Calculated properties

Nb6Mo2WPt3 (space group Immm) by GGA-PBEsol (remark: doubtful: the cell and its end members may not have kept one structure) => alloy formation enthalpy from the Fm-3m parent compounds Nb2MoPt and Nb2WPt -2.152 meV atom⁻¹
Nb6MoW2Pt3 (space group #71) by SG4 (remark: doubtful: the cell and its end members may not have kept one structure) => alloy formation enthalpy from the Fm-3m parent compounds Nb2MoPt and Nb2WPt -1.045 meV atom⁻¹